DFT results

* CaMgO2 (R-3m): DFT-r2SCAN net magnetic moment μ 0.00 μB/atom
* MgZnGaS3Cl (Pc): r²SCAN+U, scaled to measurement r2SCAN+U-derived photon energy of Mn(II) emission 1.72 eV
* AgInO8S2 (C2/m), (001) surface plane: DFT-r2SCAN E_vac − E_VBM 6.06 eV
* NaYOs3Si3 (P4/nmm): DFT-r2SCAN (remark: the magnetic order is undecided) net magnetic moment μ 0.03 μB/atom
* BrC2Sc2Ta (P-3m1): DFT-r2SCAN shear modulus 86 GPa, Young's modulus 213 GPa
* C4Cl3Hf2HgTi4 (P-3m1): DFT-PBEsol volume per atom 15.5 Å³/atom
* BO3Pb (R-3): DFT-r2SCAN E_ST (electron) 0.55 eV, electron polaron level below the CBM 1.58 eV
* geikielite (MgO3Ti) (R-3): r²SCAN+U ρ 3.89 g/cm^3, decomposition energy ΔE_d (compound minus competing phases) -18 meV/atom [lab value: density 3.91 g/cm³ (298 K)]
* AlCrNiO4 (Imma): r²SCAN+U formation energy from the elements -2.42 eV atom⁻¹
* CsPd3S4 (P6/mmm): DFT-r2SCAN volume per atom 26.9 Å³/atom
* BaHN (Pnna): DFT-HSE06 computed electronic band gap 2.44 eV
* H2O4SiSr (Fdd2): DFT-r2SCAN formation energy from the elements -2.44 eV atom⁻¹
* MnTi2N3 (P-3m1): DFT-r2SCAN formation energy from the elements -1.47 eV atom⁻¹
* ZrSeS (F-43m), interstitial Ag: r²SCAN+rVV10 (remark: may include the filling of a band) binding energy of a single interstitial Ag atom 0.15 eV
* Ta2ReAu (P4/nmm): DFT-r2SCAN volume per atom 16.8 Å³/atom
* CuLiN4P2 (I-4), (211) surface plane: DFT-r2SCAN (remark: may be polar) γ_surf 2.03 J/m²
* SSr2Te (R-3m), (10-14) surface plane: DFT-r2SCAN E_vac − E_VBM 4.39 eV
* Sc3AsSe (P4/nmm): DFT-PBEsol formation energy from the elements -1.29 eV atom⁻¹
* Au2Ir2PaRh (C2/m): DFT (LDA) net magnetic moment μ 0.00 μB/atom
* Ca4Mg2Sb2S3 (P-3m1): r²SCAN+rVV10 bulk elastic modulus 52 GPa
* CsO5Sc3 (P-6m2): DFT-r2SCAN volume per atom 14.1 Å³/atom
* Ir3La5Y (Cm), (20-1) surface plane: DFT-r2SCAN γ_surf 0.54 J/m²
* H2SiCO (I2_12_12_1): DFT-HSE06 computed min. direct gap 6.88 eV
* C5Ta6 (C2/m): DFT-r2SCAN formation energy from the elements -0.71 eV atom⁻¹